According to HSE06 on r²SCAN geometries, a Zn atom (bonded to 4 O; 2.88 Å from the defect) at an O vacancy (charge +2; the missing O was bonded to 2 In and 2 Zn; nearest metals In at 2.2 Å, Zn at 2.3 Å, Zn at 2.5 Å, In at 2.7 Å and Zn at 2.9 Å) in a-InZnO (In:Zn = 1:1) (remark: such values missed their lab check; a learned potential made the glass; includes a lasting rearrangement of the glass) has a ⁶⁷Zn NMR quadrupolar coupling parameter C_Q of 21.3 MHz.
According to LAK on r²SCAN geometries, a Zn atom (bonded to 4 O at 1.90 to 2.08 Å) in amorphous Ga-Zn oxide (Ga:Zn = 1:2) (defect-free, quenched sample 6) (remark: such values missed their lab check; a learned potential made the glass) has a ⁶⁷Zn NMR quadrupolar coupling parameter C_Q of 23.9 MHz.
According to r²SCAN with semicore states, a Zn atom (bonded to 3 O at 1.83 to 1.96 Å) in amorphous indium gallium zinc oxide with an atomic ratio of In:Ga:Zn = 1:1:4 (sample 5, generated by quenching, no defect introduced) (remark: such values missed their lab check; a learned potential made the glass) has a ⁶⁷Zn NMR quadrupolar coupling parameter C_Q of 58.0 MHz.
At the HSE06 on r²SCAN geometries level, a Zn atom (bonded to 4 O; 4.00 Å from the defect) at interstitial H (charge -1; as a hydroxyl; nearest metals Zn at 2.2 Å, Zn at 2.3 Å, Zn at 2.3 Å, Zn at 2.4 Å and Zn at 2.5 Å) in a-GaZnO (Ga:Zn = 1:5) (remark: such values missed their lab check; a learned potential made the glass; it may ionize in a larger cell; metals trap two of the electrons, and in HSE06 such forms are almost never as stable as charge +1) shows a ⁶⁷Zn NMR quadrupolar coupling parameter C_Q of -25.6 MHz.
At the HSE06 on r²SCAN geometries level, a Zn atom (bonded to 4 O; 3.73 Å from the defect) at an O vacancy (charge +2; the missing O was bonded to 4 Zn; nearest metals Zn at 1.9 Å, Zn at 2.2 Å, Zn at 2.5 Å, Zn at 2.5 Å and Zn at 3.3 Å) in a-InZnO (In:Zn = 1:5) (remark: such values missed their lab check; a learned potential made the glass) shows a ⁶⁷Zn NMR quadrupolar coupling parameter C_Q of 22.8 MHz.
According to r²SCAN, a Zn atom (bonded to 5 O; 3.70 Å from the defect) at an O vacancy (charge +2; the missing O was bonded to 3 In and 1 Zn; nearest metals In at 2.2 Å, Zn at 2.2 Å, In at 2.5 Å, In at 2.5 Å and Zn at 3.2 Å) in a-InZnO (In:Zn = 1:2) (remark: such values missed their lab check; a learned potential made the glass; includes a lasting rearrangement of the glass) has a ⁶⁷Zn NMR quadrupolar coupling parameter C_Q of 27.0 MHz and an asymmetry parameter of the nuclear quadrupole interaction of 0.30.
At the r²SCAN level, a Zn atom (bonded to 4 O; 3.58 Å from the defect) at interstitial H (charge -1; as a hydroxyl; nearest metals Zn at 2.6 Å, Ga at 2.6 Å, Zn at 2.7 Å, Zn at 2.8 Å and Ga at 2.9 Å) in a-GaZnO (Ga:Zn = 1:1) (remark: such values missed their lab check; a learned potential made the glass; metals trap two of the electrons) shows a ⁶⁷Zn NMR quadrupolar coupling parameter C_Q of 24.1 MHz and an asymmetry parameter of the nuclear quadrupole interaction of 0.65.
According to r²SCAN, a Zn atom (bonded to 4 O; 4.00 Å from the defect) at interstitial H (charge +1; as a hydroxyl; nearest metals Zn at 2.5 Å, Zn at 2.5 Å, Zn at 2.6 Å, Ga at 3.1 Å and In at 3.6 Å) in amorphous In-Ga-Zn oxide (In:Ga:Zn = 1:3:6) (remark: such values missed their lab check; a learned potential made the glass; includes a lasting rearrangement of the glass; the sign means little, as η is near 1) has a ⁶⁷Zn NMR quadrupolar coupling parameter C_Q of 8.1 MHz and an asymmetry parameter of the nuclear quadrupole interaction of 0.92.
According to LAK on r²SCAN geometries, a Zn atom (bonded to 4 O; 3.05 Å from the defect) at interstitial H (charge -1; as H on metal; nearest metals Zn at 1.6 Å, In at 1.9 Å, Zn at 2.7 Å, Zn at 3.0 Å and Zn at 3.1 Å) in a-InZnO (In:Zn = 1:3) (remark: such values missed their lab check; a learned potential made the glass; usually not the lowest form at this charge) has a ⁶⁷Zn NMR quadrupolar coupling parameter C_Q of 25.1 MHz.
At the r²SCAN level, a Zn atom (bonded to 4 O; 3.48 Å from the defect) at an O vacancy (charge 0; the missing O was bonded to 3 In and 1 Zn; nearest metals Zn at 1.9 Å, In at 1.9 Å, In at 2.1 Å, In at 2.3 Å and Ga at 3.3 Å) in amorphous indium gallium zinc oxide with an atomic ratio of In:Ga:Zn = 2:1:3 (remark: such values missed their lab check; a learned potential made the glass) shows a ⁶⁷Zn NMR quadrupolar coupling parameter C_Q of 33.7 MHz and an asymmetry parameter of the nuclear quadrupole interaction of 0.75.
At the LAK on r²SCAN geometries level, a Zn atom (bonded to 4 O; 3.65 Å from the defect) at an O vacancy with one H 2.1 Å away (charge -1; as H on metal; the missing O was bonded to 1 Ga and 2 Zn; the metals nearest to the vacant site are Zn at 1.4 Å, Ga at 1.6 Å, Zn at 2.8 Å, Zn at 3.4 Å and Zn at 3.6 Å) in amorphous InGaZnO4 (remark: such values missed their lab check; a learned potential made the glass; metals trap two of the electrons, and in HSE06 such forms are almost never as stable as charge +1) shows a ⁶⁷Zn NMR quadrupolar coupling parameter C_Q of -34.6 MHz.
At the r²SCAN with semicore states level, a Zn atom (bonded to 4 O at 1.97 to 2.04 Å) in amorphous indium gallium zinc oxide with an atomic ratio of In:Ga:Zn = 1:4:1 (sample 6, generated by quenching, no defect introduced) (remark: such values missed their lab check; a learned potential made the glass) shows a ⁶⁷Zn NMR quadrupolar coupling parameter C_Q of 31.6 MHz.
According to LAK on r²SCAN geometries, a Zn atom (bonded to 4 O; 2.65 Å from the defect) at an O vacancy with one H 3.1 Å away (charge -1; as H on metal; the missing O was bonded to 1 Ga and 2 Zn; the metals nearest to the vacant site are Zn at 1.6 Å, Ga at 1.6 Å, Zn at 2.2 Å, Zn at 2.6 Å and In at 3.3 Å) in amorphous In-Ga-Zn oxide (In:Ga:Zn = 2:1:1) (remark: such values missed their lab check; a learned potential made the glass; the structure isn't a minimum in HSE06; it may ionize in a larger cell; metals trap two of the electrons, and in HSE06 such forms are almost never as stable as charge +1) has a ⁶⁷Zn NMR quadrupolar coupling parameter C_Q of 40.6 MHz.
At the r²SCAN level, a Zn atom (with a share of the trapped electrons; neighbours O at 1.95, 1.97 and 2.00 Å; nearest metal In at 2.64 Å; 5.17 Å from the defect) at interstitial H (charge -1; as a hydroxyl; nearest metals In at 2.6 Å, In at 2.6 Å, Ga at 2.7 Å, Ga at 2.8 Å and Ga at 3.0 Å) in amorphous indium gallium zinc oxide with an atomic ratio of In:Ga:Zn = 1:2:1 (remark: such values missed their lab check; a learned potential made the glass; metals trap two of the electrons, and in HSE06 such forms are almost never as stable as charge +1; includes a lasting rearrangement of the glass) shows a ⁶⁷Zn NMR quadrupolar coupling parameter C_Q of 14.6 MHz and an asymmetry parameter of the nuclear quadrupole interaction of 0.44.
At the LAK on r²SCAN geometries level, a Zn atom (bonded to 5 O; to 4 O without the defect; 3.44 Å from the defect) at interstitial H (charge -1; as H on metal; nearest metals Zn at 1.7 Å, In at 1.9 Å, Zn at 2.6 Å, In at 3.2 Å and In at 3.3 Å) in amorphous indium gallium zinc oxide with an atomic ratio of In:Ga:Zn = 5:1:3 (remark: such values missed their lab check; a learned potential made the glass; usually not the lowest form at this charge; includes a lasting rearrangement of the glass) shows a ⁶⁷Zn NMR quadrupolar coupling parameter C_Q of -18.7 MHz.
At the LAK on r²SCAN geometries level, a Zn atom (bonded to 4 O; 2.66 Å from the defect) at interstitial H (charge -1; as H on metal; nearest metals In at 1.9 Å, In at 2.0 Å, Zn at 2.7 Å, In at 3.2 Å and In at 3.4 Å) in a-InZnO (In:Zn = 5:1) (remark: such values missed their lab check; a learned potential made the glass; usually not the lowest form at this charge) shows a ⁶⁷Zn NMR quadrupolar coupling parameter C_Q of -13.6 MHz.
According to r²SCAN, a Zn atom (bonded to 4 O; 3.93 Å from the defect) at an O vacancy holding two H (charge +2; as one H on metal and a hydroxyl; the missing O was bonded to 1 Ga and 3 Zn; nearest metals Zn at 1.8 Å, Zn at 1.9 Å, Ga at 2.2 Å, Zn at 2.9 Å and Ga at 3.3 Å) in amorphous In-Ga-Zn oxide (In:Ga:Zn = 1:3:2) (remark: such values missed their lab check; a learned potential made the glass) has a ⁶⁷Zn NMR quadrupolar coupling parameter C_Q of -6.6 MHz and an asymmetry parameter of the nuclear quadrupole interaction of 0.70.
According to HSE06 on r²SCAN geometries, a Zn atom (bonded to 4 O; to 5 O without the defect; 2.72 Å from the defect) at interstitial H (charge -1; as a hydroxyl; nearest metals In at 2.5 Å, In at 2.6 Å, Zn at 2.6 Å, Zn at 2.7 Å and Zn at 2.7 Å) in amorphous indium gallium zinc oxide with an atomic ratio of In:Ga:Zn = 3:1:2 (remark: such values missed their lab check; a learned potential made the glass; metals trap two of the electrons, and in HSE06 such forms are almost never as stable as charge +1; includes a lasting rearrangement of the glass) has a ⁶⁷Zn NMR quadrupolar coupling parameter C_Q of 18.0 MHz.
According to r²SCAN with semicore states, a Zn atom (bonded to 4 O at 1.96 to 2.03 Å) in amorphous In-Zn oxide (In:Zn = 2:1) (defect-free, quenched sample 8) (remark: such values missed their lab check; a learned potential made the glass) has a ⁶⁷Zn NMR quadrupolar coupling parameter C_Q of 12.7 MHz.
At the r²SCAN level, a Zn atom (with a share of the trapped electrons; neighbours O at 2.10, 2.13, 2.15 and 2.27 Å; nearest metal Ga at 2.61 Å; 1.92 Å from the defect) at an O vacancy (charge 0; the missing O was bonded to 2 Ga and 1 Zn; nearest metals Ga at 1.3 Å, Zn at 1.9 Å, Ga at 2.7 Å, Zn at 2.8 Å and In at 3.4 Å) in amorphous In-Ga-Zn oxide (In:Ga:Zn = 2:1:2) (remark: such values missed their lab check; a learned potential made the glass; includes a lasting rearrangement of the glass; the sign means little, as η is near 1) shows a ⁶⁷Zn NMR quadrupolar coupling parameter C_Q of 10.8 MHz and an asymmetry parameter of the nuclear quadrupole interaction of 0.93.
At the LAK on r²SCAN geometries level, a Zn atom (neighbours O at 1.92, 1.94 and 2.07 Å; H at 1.62 Å; nearest metal Zn at 2.73 Å; 1.62 Å from the defect) at an O vacancy holding one H (charge -1; as H on metal; the missing O was bonded to 1 In, 1 Ga and 2 Zn; nearest metals In at 2.0 Å, Zn at 2.0 Å, Zn at 2.1 Å, Ga at 2.2 Å and Zn at 3.4 Å) in amorphous In-Ga-Zn oxide (In:Ga:Zn = 1:1:2) (remark: such values missed their lab check; a learned potential made the glass; metals trap two of the electrons, and in HSE06 such forms are almost never as stable as charge +1) shows a ⁶⁷Zn NMR quadrupolar coupling parameter C_Q of 18.8 MHz and an asymmetry parameter of the nuclear quadrupole interaction of 0.15.
According to r²SCAN with semicore states, a Zn atom (bonded to 4 O at 1.85 to 2.09 Å) in a-GaZnO (Ga:Zn = 2:1) (sample 8, generated by quenching, no defect introduced) (remark: such values missed their lab check; a learned potential made the glass) has a ⁶⁷Zn NMR quadrupolar coupling parameter C_Q of -26.5 MHz.
At the LAK on r²SCAN geometries level, a Zn atom (bonded to 5 O at 1.90 to 2.37 Å) in amorphous In-Ga-Zn oxide (In:Ga:Zn = 2:3:1) (defect-free, quenched sample 3) (remark: such values missed their lab check; a learned potential made the glass) shows a ⁶⁷Zn NMR quadrupolar coupling parameter C_Q of -23.7 MHz.